Computed values

InGaZnO4 (amorphous, quench rate = 3 K/ps), O atom (of those within 4 Å) whose 1s level changes most at interstitial H (charge -1)
functional: LAK on r²SCAN geometries
remark: such values missed their lab check; a learned potential made the glass; most sites include a lasting rearrangement of the glass; most sites probably have a lower form
average magnitude of C_Q = e²qQ/h for ¹⁷O over the 4 sites with a bonding environment of 1 In and 2 Ga: 4.74 MHz
size of the quadrupole coupling C_Q of ¹⁷O (mean over the 3 sites where it's bonded to 1 In, 1 Ga and 1 Zn): 4.33 MHz
size of the quadrupole coupling C_Q of ¹⁷O (mean over the 3 sites where it's bonded to 1 In, 1 Ga and 2 Zn): 2.90 MHz